Computed values

## Co₇NiSi₁₆ (space group Fm3̄m, No. 225)
r²SCAN, quasi-harmonic to first order results
r2SCAN-calculated average linear thermal expansivity at room temperature: 8.2 10⁻⁶/K
mean linear CTE (300–1000 K, r2SCAN): 9.3 10⁻⁶/K
r2SCAN Grüneisen parameter γ at room temperature: 1.67
r2SCAN thermal pressure coefficient at room temperature: 4.66 MPa/K

## rock-salt MgS (space group Fm-3m)
r²SCAN+rVV10, quasi-harmonic to first order results
r2SCAN-calculated average linear thermal expansivity at room temperature: 15.0 10⁻⁶/K
mean linear CTE (300–1000 K, r2SCAN): 16.2 10⁻⁶/K
r2SCAN Grüneisen parameter γ at room temperature: 1.69
r2SCAN thermal pressure coefficient at room temperature: 3.58 MPa/K
experimental value: linear thermal expansion coefficient = 14.6 10⁻⁶/K (cubic)

## FeSi-type OsSi (space group P2₁3, No. 198)
r²SCAN, quasi-harmonic to first order results
r2SCAN-calculated average linear thermal expansivity at room temperature: 4.3 10⁻⁶/K
mean linear CTE (300–1000 K, r2SCAN): 4.7 10⁻⁶/K
r2SCAN Grüneisen parameter γ at room temperature: 1.08
r2SCAN thermal pressure coefficient at room temperature: 2.86 MPa/K

## TbNi6Ge4 (space group R-3m)
r²SCAN, quasi-harmonic to first order results
r2SCAN-calculated average linear thermal expansivity at room temperature: 18.4 10⁻⁶/K
r2SCAN Grüneisen parameter γ at room temperature: 2.71
r2SCAN thermal pressure coefficient at room temperature: 8.14 MPa/K

## chalcopyrite CdGeP2 (space group I-42d)
r²SCAN, quasi-harmonic to first order results
r2SCAN-calculated average linear thermal expansivity at room temperature: 6.0 10⁻⁶/K
mean linear CTE (300–1000 K, r2SCAN): 6.8 10⁻⁶/K
r2SCAN Grüneisen parameter γ at room temperature: 0.80
r2SCAN thermal pressure coefficient at room temperature: 1.31 MPa/K
experimental value: linear thermal expansion coefficient = 3.2 10⁻⁶/K (300 K)

## Hf₃RhO (space group Cmcm, No. 63)
r²SCAN, quasi-harmonic to first order results
r2SCAN-calculated average linear thermal expansivity at room temperature: 9.2 10⁻⁶/K
mean linear CTE (300–1000 K, r2SCAN): 9.8 10⁻⁶/K
r2SCAN Grüneisen parameter γ at room temperature: 2.05
r2SCAN thermal pressure coefficient at room temperature: 4.93 MPa/K
axial thermal expansivity along a at room temperature from r²SCAN: 16.2 10⁻⁶/K
r2SCAN b-axis CTE at room temperature: 10.5 10⁻⁶/K

## TmMnGe (space group Pnma)
r²SCAN, quasi-harmonic to first order results
r2SCAN-calculated average linear thermal expansivity at room temperature: 12.0 10⁻⁶/K
mean linear CTE (300–1000 K, r2SCAN): 12.3 10⁻⁶/K
r2SCAN Grüneisen parameter γ at room temperature: 1.47
r2SCAN thermal pressure coefficient at room temperature: 3.08 MPa/K

## Hf₂ZrC₃ (space group P3̄m1, No. 164)
r²SCAN, quasi-harmonic to first order results
r2SCAN-calculated average linear thermal expansivity at room temperature: 5.7 10⁻⁶/K
mean linear CTE (300–1000 K, r2SCAN): 6.8 10⁻⁶/K
r2SCAN Grüneisen parameter γ at room temperature: 1.64
r2SCAN thermal pressure coefficient at room temperature: 4.04 MPa/K

## GaTiOF₅ (space group P1, No. 1)
r²SCAN, quasi-harmonic to first order results
r2SCAN-calculated average linear thermal expansivity at room temperature: 22.7 10⁻⁶/K
r2SCAN Grüneisen parameter γ at room temperature: 0.58
r2SCAN thermal pressure coefficient at room temperature: 1.50 MPa/K

## Sc₂Al (space group P6₃/mmc, No. 194)
r²SCAN, quasi-harmonic to first order results
r2SCAN-calculated average linear thermal expansivity at room temperature: 10.7 10⁻⁶/K
mean linear CTE (300–1000 K, r2SCAN): 11.3 10⁻⁶/K
r2SCAN Grüneisen parameter γ at room temperature: 1.25
r2SCAN thermal pressure coefficient at room temperature: 2.30 MPa/K

## Cu2InBSe4 (space group I-4)
r²SCAN, quasi-harmonic to first order results
r2SCAN-calculated average linear thermal expansivity at room temperature: 10.6 10⁻⁶/K
mean linear CTE (300–1000 K, r2SCAN): 11.3 10⁻⁶/K
r2SCAN Grüneisen parameter γ at room temperature: 1.27
r2SCAN thermal pressure coefficient at room temperature: 2.32 MPa/K
axial thermal expansivity along a at room temperature from r²SCAN: 14.3 10⁻⁶/K
r2SCAN b-axis CTE at room temperature: 14.3 10⁻⁶/K

## sulvanite Cu₃NbSe₄ (space group P4̄3m, No. 215)
r²SCAN, quasi-harmonic to first order results
r2SCAN-calculated average linear thermal expansivity at room temperature: 13.8 10⁻⁶/K
mean linear CTE (300–1000 K, r2SCAN): 14.3 10⁻⁶/K
r2SCAN Grüneisen parameter γ at room temperature: 0.91
r2SCAN thermal pressure coefficient at room temperature: 1.56 MPa/K